Computed values

dimerized Si(100)-(2×1) slab bearing one NH2 per dimer along one side of the row and one H per dimer along the other, reaction N-H* + HfCl4 → N-HfCl3* + HCl, 1.18 nm² periodic slab model by HSE06-D3(BJ)//r2SCAN+rVV10 (remark: not checked against measurements; the adsorbed by-product has given its proton to another atom) => energy of the adsorbed products relative to the separated reactants -0.91 eV, energy of desorption of the volatile product 1.19 eV
amorphous SiO2 with 4.1 OH per nm² after the reaction O-H* + CoCp(CO)2 → O-Co(CO)2* + CpH, reaction Co(CO)2* + H2 → Co(CO)(H2)* + CO, 1.45 nm² periodic slab model by optB88-vdW//r2SCAN+rVV10 (remark: not checked against measurements; one patch of a glass that a learned potential made; the precursor's own reaction is doubtful; the slab has a lower form) => energy of the adsorbed products relative to the separated reactants 1.16 eV, reaction energy between isolated reactants and isolated products 1.47 eV, energy of desorption of the volatile product 0.31 eV
bare W(110), reaction Mo(cht)(CO)3 → C10H7MoO3* + H* (by C-H scission; Mo(cht)(CO)3 = tricarbonyl(cycloheptatriene)molybdenum) at a full inhibitor layer of pyridine (bound by pyridine → C5H4N* + ½ H2; 4.7 per nm²), 1.48 nm² cell by rev-vdW-DF2//r2SCAN+rVV10 (remark: not checked against measurements; a product has no bond to the surface, and might desorb; the inhibitors move aside, over an unknown barrier; the reference layer relaxed to a lower form) => energy of the adsorbed products relative to the separated reactants 0.13 eV
bare Ru(0001), reaction [C6H15O3Si]* + HfCp2Me2 → Me* + [C6H15O3Si]Hf(C5H5)2Me* (HfCp2Me2 = bis(cyclopentadienyl)dimethylhafnium) at a full inhibitor layer of trimethoxy(propyl)silane (bound by Si(nPr)(OMe)3 → SiC6H15O3* + ½ H2; 1.9 per nm²), less one molecule per cell,, 1.57 nm² cell, gas at 10 Pa by transition-state theory on rev-vdW-DF2//r2SCAN+rVV10 (remark: not checked against measurements; from a constrained structure, not a true saddle; the product can fall back, so it assumes a further step that takes 1 s; with estimated vibrations) => log10 of the net rate per site in s⁻¹ at 150 °C, ignoring competing reactions -11.2, log10 of the net rate per site in s⁻¹ at 250 °C, ignoring competing reactions -10.2, log10 of the net rate per site in s⁻¹ at 350 °C, ignoring competing reactions -10.9
clean (111) surface of copper, reaction HfCp2Me2 → HfC11H13* + CH3* (HfCp2Me2 = bis(cyclopentadienyl)dimethylhafnium) at a full inhibitor layer of acetylacetone (enol) (bound by Hacac → C5H7O2* + ½ H2; 2.7 per nm²), less one molecule per cell,, A = 1.48 nm², P = 10 Pa by transition-state theory on optB88-vdW//r2SCAN+rVV10 (remark: not checked against measurements; a lower path may exist; from a constrained structure, not a true saddle; the inhibitors move aside, over an unknown barrier; with estimated vibrations) => E_a(from adsorbed state, 250 °C) in the Arrhenius rate law 1.09 eV, log10 of the rate constant from the adsorbed state in s⁻¹ at 250 °C 1.5, log10 of the back-reaction rate constant in s⁻¹ at 250 °C 7.7, log₁₀ of the forward reaction rate per surface site (s⁻¹) at 250 °C, back reaction ignored -2.3
surface-hydroxylated (-111)-oriented monoclinic HfO2 carrying 2.3 terminally bound and 2.3 bridged OH per nm², reaction [C6H6N]* + Hf(NMe2)4 → NMe2* + [C6H6N]Hf(NMe2)3 (Hf(NMe2)4 = tetrakis(dimethylamido)hafnium) at a full inhibitor layer of aniline (bound by aniline + OH* → C6H6N* + H2O; 4.6 per nm²), 1.31 nm² periodic slab model by optB88-vdW//r2SCAN+rVV10 (remark: not checked against measurements; from a constrained structure, not a true saddle) => energy of the transition state with respect to the separated reactants 7.04 eV, activation energy from the adsorbed state 7.90 eV
clean (0001) surface of cobalt, reaction Ru(tmm)(CO)3 → Ru(tmm)(CO)2* + CO* (Ru(tmm)(CO)3 = tricarbonyl(trimethylenemethane)ruthenium) at a full inhibitor layer of butanal (bound by butanal → C4H7O* + ½ H2; 6.1 per nm²), less one molecule per cell,, 1.47 nm² periodic slab model by optB88-vdW//r2SCAN+rVV10 (remark: not checked against measurements; from a constrained structure, not a true saddle; the inhibitors move aside, over an unknown barrier; the reference layer relaxed to a lower form; the top may be a constrained point on the way into the layer) => energy of the transition state with respect to the separated reactants 2.14 eV, change in transition-state energy due to the inhibitor (inhibited − uninhibited, most favorable site on each) 4.36 eV
amorphous InGaZnO4 surface with an OH density of 6.9 nm⁻², tetrakis(tert-butoxo)hafnium adsorbed, 2.33 nm² periodic slab model by r2SCAN+rVV10 (remark: includes a rearrangement of the surface; one patch of a glass that a learned potential made; the adsorbed molecule has a nearly broken bond; the slab has a lower form) => shift in the slab cell's dipole moment caused by adsorption (positive end towards vacuum counted as positive) 0.22 e Å, ΔZPE for adsorption 0.10 eV, entropy change upon adsorption within the harmonic approximation, T = 250 °C, p = 1 bar -284 J/(mol K)
clean (110) surface of molybdenum, MoCl5 adsorbed on a full inhibitor layer of benzoic acid (bound by PhCOOH → C7H5O2* + ½ H2; 2.0 per nm²), A = 1.54 nm², P = 10 Pa by transition-state theory on optB88-vdW//r2SCAN+rVV10 (remark: not checked against measurements; with estimated vibrations) => log10 of the equilibrium fractional coverage of the molecular (non-dissociated) precursor state at 400 °C, ignoring its reactions 0.0
bare cubic-phase TaN(100) with a distortion, MoOCl4 adsorbed, 1.54 nm² periodic slab model by r2SCAN+rVV10 (remark: a bond of the adsorbed molecule is much longer than in the gas; a structure isn't fully relaxed; the ideal slab's distortion is peculiar to this cell) => shift in the slab cell's dipole moment caused by adsorption (positive end towards vacuum counted as positive) -1.51 e Å, Δφ on adsorption 1.67 eV, ΔZPE for adsorption 0.05 eV, entropy change upon adsorption within the harmonic approximation, T = 250 °C, p = 1 bar -219 J/(mol K)
wurtzite CoO(0001) with 5.7 bridging OH per nm² (a model of cobalt's native oxide), MoO2Cl2 adsorbed on a full inhibitor layer of acetylacetone (enol) (bound by Hacac + OH* → C5H7O2* + H2O; 2.8 per nm²), 1.40 nm² cell, gas at 10 Pa by transition-state theory on optB88-vdW//r2SCAN+rVV10 (remark: not checked against measurements; this method nearly closes the oxide's gap; with estimated vibrations) => log10 of the equilibrium fractional coverage of the molecular (non-dissociated) precursor state at 400 °C, ignoring its reactions 0.0
amorphous Al2O3 surface with an OH density of 7.2 nm⁻², reaction O-H* + SiHCl3 → O-SiHCl2* + HCl, 1.11 nm² periodic slab model by optB88-vdW//r2SCAN+rVV10 (remark: r2SCAN+rVV10 missed its lab check on barriers; a lower path may exist; an adduct forms first, over the path's highest saddle; one patch of a glass that a learned potential made; other bonds change too; the slab has a lower form) => transition-state energy (relative to the separated reactants, after an earlier step) -0.87 eV
OH/H-terminated Si0.5Ge0.5(100) (Si-OH and Ge-H on every dimer, alternating from side to side along the row), tetrakis(dimethylamido)hafnium adsorbed, 1.22 nm² periodic slab model by transition-state theory on optB88-vdW//r2SCAN+rVV10 (remark: not checked against measurements; one random arrangement of the alloy) => base-10 logarithm of the rate constant for desorption of the intact molecule in s⁻¹ at 150 °C 11.1
a-Si3N4 with an areal density of 4.3 per nm² for NH2 and 4.3 per nm² for NH, reaction C8H18O3P* + H2 → OctPO3H2 + H* at a full inhibitor layer of octylphosphonic acid (bound by OctPO3H2 + NH2* → PC8H18O3* + NH3; 4.3 per nm²), A = 1.16 nm², P = 10 Pa by transition-state theory on optB88-vdW//r2SCAN+rVV10 (remark: r2SCAN+rVV10 missed its lab check on layers' densities and losses; its edge-sharing tetrahedra may be unusually reactive; one patch of a glass that a learned potential made; the slab has a lower form) => log10 of the net rate per site in s⁻¹ at 150 °C, ignoring competing reactions -33.5, log10 of the net rate per site in s⁻¹ at 250 °C, ignoring competing reactions -24.9, log10 of the net rate per site in s⁻¹ at 350 °C, ignoring competing reactions -19.1, log10 of the net rate per site in s⁻¹ at 450 °C, ignoring competing reactions -15.1
TiN(100) (clean surface), RuO4 adsorbed on a full inhibitor layer of 1-octanethiol (bound by OctSH → C8H17S* + ½ H2; 5.6 per nm²), less one molecule per cell,, 1.78 nm² periodic slab model by r2SCAN+rVV10 (remark: not checked against measurements; the reference layer relaxed to a lower form) => molecular ΔE_ads (negative for binding) -5.81 eV
amorphous MoO3 with an OH density of 4.1 nm⁻², as a model of native Mo oxide, reaction O-H* + MoCl5 → O-MoCl4* + HCl at a full inhibitor layer of bis(dimethylamino)dimethylsilane (bound by SiMe2(NMe2)2 + H* → SiC4H12N* + C2H7N; 2.0 per nm²), A = 1.46 nm², P = 10 Pa by transition-state theory on optB88-vdW//r2SCAN+rVV10 (remark: not checked against measurements; a structure isn't fully relaxed; from a constrained structure, not a true saddle; its electronic state is in doubt; one patch of a glass that a learned potential made; with estimated vibrations) => log10 of the net rate per site in s⁻¹ at 250 °C, ignoring competing reactions 2.5, log10 of the net rate per site in s⁻¹ at 400 °C, ignoring competing reactions 1.8, log10 of the net rate per site in s⁻¹ at 550 °C, ignoring competing reactions 1.5